Calculated properties

According to HSEsol, GaInSb2 (11-20) (P3m1) (film 8.9 angstroms in thickness) has an electron affinity of 3.74 eV.
At the LDA level, zinc-blende SiGe shows a shear modulus (Hill average) of 57.23 GPa, a Young's modulus (Hill average) of 140.0 GPa, an elastic constant C11 of 141.2 GPa, an elastic constant C12 of 55.96 GPa, an elastic constant C44 of 69.75 GPa and a Poisson's ratio (Hill average) of 0.223.
According to PBE, Ge3Si5 (R3m) has a lattice constant a of 3.945 Å and a lattice constant c of 38.61 Å.
At the PBEsol level, NbTaB2 (010) (Amm2) (film 9.8 angstroms in thickness) shows a mean distance to the nearest neighbour of 2.082 Å, a distance between the film's outermost nuclei of 7.997 Å and a shortest distance between two atoms of 1.784 Å.
According to r2SCAN, a (110) thin film of CoVSi (~12 Å thick, indexed on the ordered crystal's axes, outermost Si replaced by Ga) has a density of states within about 0.2 eV of the Fermi level of 0.365 states/eV per atom, a spin polarisation near the Fermi level of 7.44 % and a largest spin moment on one atom of 1.734 μB.
At the AM05 level, Mn4MgO6 (P-1) shows a largest spin moment on one atom of 4.251 μB.
According to PBEsol, W substituting for Nb in A15 Nb3Al (Pm-3n) (1 in 24) has a density of states within about 0.4 eV of the Fermi level of 1.229 states/eV per atom.
According to PBE, PdIrSi2 (Pmn21) has a density of states within about 0.2 eV of the Fermi level of 0.184 states/eV per atom.
According to HSE06@PBE, ZnHgCdTe3 (100) (Imm2) (film 4.5 angstroms in thickness) has an ionization energy of 5.55 eV.
According to r2SCAN, a neutral Y vacancy (site 2 of 2) in Y4AsO4Cl (P2/m) (30-atom cell, from the pure elements) (remark: doubtful: it includes the strain energy of another functional's geometry) has a defect formation energy of 6.78 eV.
According to PBE+D3(BJ), the Se_i^× defect in SnSSe (P21/m) (biaxially strained by +1.6% in the (100) plane ({0001} in hexagonal notation), cell of 24 atoms) has a largest shift of a host atom of 0.518 Å.
According to PBEsol, the Zn_Fe defect in NiCoFe (P3m1) (site fraction 1/9) has a density of states within about 0.4 eV of the Fermi level of 1.182 states/eV per atom, a spin polarisation near the Fermi level of -50.22 %, a net spin moment of the cell of 39.51 μB and a largest spin moment on one atom of 2.427 μB.